{"formula": "HfNb3Zn4", "sg": "I4/mmm", "xc": "MACE-MPA-0 (machine-learned potential)", "remark": "without LO-TO splitting", "top optical phonon [cm-1]": 216}
{"formula": "Ga2O7Si2", "sg": "Fd-3m", "xc": "DFT-PBEsol", "Poisson's ratio (Hill average)": 0.377, "longitudinal speed of sound in a polycrystal [km/s]": 8.094, "transverse speed of sound in a polycrystal [km/s]": 3.594, "elastic Debye temperature [K]": 588.1}
{"formula": "GeSi7", "sg": "P-43m", "xc": "DFT (r2SCAN)", "lattice constant a [Å]": 5.465, "density [g/cm³]": 2.740, "mean distance to the nearest neighbour [Å]": 2.362, "shortest distance from Si to its first shell of neighbours [Å]": 2.358, "longest distance from Si to its first shell of neighbours [Å]": 2.390}
{"formula": "AsIn3Sb2", "sg": "P-4m2", "xc": "hybrid DFT (HSE06)", "remark": "doubtful: it includes the strain energy of another functional's geometry", "energy of formation [eV/atom]": -0.3}
{"formula": "Cu2In", "sg": "C2/c", "xc": "DFT (r2SCAN)", "lattice constant a [Å]": 8.103, "lattice constant b [Å]": 4.821, "lattice constant c [Å]": 5.452, "density [g/cm³]": 9.056, "mean distance to the nearest neighbour [Å]": 2.619, "β of the conventional cell [°]": 123.6}
{"formula": "AlIn7P8", "sg": "R3m", "xc": "PET-MAD-S 1.6+D3(BJ) (machine-learned potential)", "volume [Å³/atom]": 25}
{"formula": "MoS4Ti", "sg": "R3m", "xc": "optB88-vdW", "density of states within about 0.2 eV of the Fermi level [states/eV per atom]": 0.331}
{"formula": "Fe7Pd", "sg": "R-3m", "xc": "DFT (r2SCAN)", "density of states within about 0.2 eV of the Fermi level [states/eV per atom]": 0.473, "spin polarisation near the Fermi level [%]": -48.78, "largest spin moment on one atom [μB]": 3.058}
{"formula": "KAlS2", "sg": "I-4m2", "xc": "DFT-PBEsol", "lowest optical phonon at the zone centre (negative if imaginary) [cm⁻¹]": 110.1, "mean electronic relative permittivity": 4.372, "long-wavelength refractive index (mean over directions)": 2.091, "birefringence (extraordinary less ordinary index)": -0.105}
{"formula": "Ag4InLa", "sg": "F-43m", "xc": "hybrid DFT (HSE06)", "remark": "doubtful: the gap is so narrow that the bands may be inverted", "mean electron mass [m_e]": 0.10}
{"formula": "AlAuTiZn", "sg": "Pmmm", "xc": "PET-OMat-S (machine-learned potential)", "volume [Å³/atom]": 16}
{"formula": "Heusler AlNi2Ta", "case": "+0.5% biaxial strain parallel to (001)", "xc": "DFT (r2SCAN)", "density of states within about 0.2 eV of the Fermi level [states/eV per atom]": 0.550, "mean Fermi velocity [10⁵ m/s]": 3.833, "energy relative to the unstrained cell [meV/atom]": 0.296, "mean in-plane stress, positive in tension [GPa]": 0.807}
{"formula": "AgCaISe", "sg": "R-3m", "xc": "DFT (LDA)", "lowest optical phonon at the zone centre (negative if imaginary) [cm⁻¹]": 29.71}
{"formula": "rubidium tetrafluoroaurate(III) (RbAuF4)", "sg": "Immm", "xc": "DFT-PBEsol", "mean electronic relative permittivity": 2.528, "long-wavelength refractive index (mean over directions)": 1.590}
{"formula": "NbO4Tl3", "sg": "Imm2", "xc": "SCAN+rVV10", "volume [Å³/atom]": 20}
{"formula": "CuAuZnGeSe4", "sg": "I-4", "xc": "DFT-PBEsol", "energy of formation [eV/atom]": -0.2}
{"formula": "dinickel silicide (Ni2Si)", "sg": "Pmmn", "xc": "hybrid DFT (HSE06)", "density of states within about 0.2 eV of the Fermi level [states/eV per atom]": 0.226}
{"formula": "Ca3Ga2O6", "sg": "I4/mmm", "case": "9 GPa", "xc": "MS-PBEl", "computed smallest direct gap [eV]": 3.009}
{"formula": "Al5As4Sb", "sg": "I-4m2", "xc": "DFT-PBEsol", "remark": "doubtful", "mean electronic relative permittivity": 10.26, "mean lattice thermal conductivity at 300 K [W/(m K)]": 32.54, "lattice thermal conductivity across the c axis at 300 K [W/(m K)]": 38.40, "mean lattice thermal conductivity at 300 K with a single isotope of each element [W/(m K)]": 32.77, "long-wavelength refractive index (mean over directions)": 3.203}
{"formula": "AlPt", "sg": "P4/mmm", "xc": "AM05", "remark": "doubtful", "mean Fermi velocity [10⁵ m/s]": 9.431}
{"formula": "AuPt", "sg": "P4/mmm", "case": "superlattice with 3/3 periodicity", "xc": "DFT (r2SCAN)", "density of states within about 0.4 eV of the Fermi level [states/eV per atom]": 0.835, "Drude plasma energy (mean over directions) [eV]": 5.785, "Drude plasma energy (in the basal plane) [eV]": 6.251, "Drude plasma energy (along c) [eV]": 4.715, "resistivity times mean free path, ρλ (mean over directions) [10⁻¹⁶ Ω m²]": 7.950, "resistivity times mean free path, ρλ (in the basal plane) [10⁻¹⁶ Ω m²]": 6.813}
{"formula": "O5SW2", "sg": "P4mm", "xc": "PET-MAD-S 1.6 (machine-learned potential)", "volume [Å³/atom]": 18}
{"formula": "cadmium monoxide (CdO)", "sg": "Fm-3m", "case": "+1.2% biaxial strain parallel to (001)", "xc": "hybrid DFT (HSE06)", "energy relative to the unstrained cell [meV/atom]": 2.193, "mean in-plane stress, positive in tension [GPa]": 2.174}
{"formula": "In2Lu2SSe5", "sg": "Cm", "xc": "r²SCAN+D3(BJ)", "energy of formation [eV/atom]": -1.4}
{"formula": "BiO2Rb", "sg": "C2/c", "xc": "DFT (r2SCAN)", "mean electronic relative permittivity": 3.712, "long-wavelength refractive index (mean over directions)": 1.927}
{"formula": "YCuSnS3", "sg": "Ama2", "xc": "BEEF-vdW", "energy of formation [eV/atom]": -1.1}
{"formula": "WRh", "sg": "Pmma", "xc": "HISS", "density of states within about 0.2 eV of the Fermi level [states/eV per atom]": 0.555, "mean Fermi velocity [10⁵ m/s]": 6.220}
{"formula": "FGaSe", "sg": "P21/m", "xc": "rVV10", "volume [Å³/atom]": 21}
{"formula": "chalcopyrite ZnGeSb2", "sg": "I-42d", "xc": "DFT-PBEsol", "bulk modulus [GPa]": 52}
{"formula": "Ag2CuSn", "sg": "P4/mmm", "case": "at the lattice parameters of Pd2CuSn", "xc": "DFT (LDA)", "density of states within about 0.2 eV of the Fermi level [states/eV per atom]": 0.254, "mean Fermi velocity [10⁵ m/s]": 11.79}
{"formula": "Hf2OSn2", "sg": "P4/mmm", "xc": "DFT-PBEsol", "density of states within about 0.2 eV of the Fermi level [states/eV per atom]": 0.416, "shear modulus (Hill average) [GPa]": 38.45, "Young's modulus (Hill average) [GPa]": 103.7, "elastic constant C11 [GPa]": 127.1, "elastic constant C12 [GPa]": 95.12, "elastic constant C13 [GPa]": 75.40}
{"formula": "BeTe3Zn2", "sg": "Imm2", "xc": "DD-r²SCANH", "computed smallest direct gap [eV]": 3.122}